DFT results

bixbyite In2O3, Cu_i, q = +1 / hybrid DFT (HSE06) / distance from Cu to each of its 2nd to 4th closest In neighbours 2.59 Å / Cu–In stretching force constant for the 2nd to 4th nearest In atoms 4.4 eV/Å²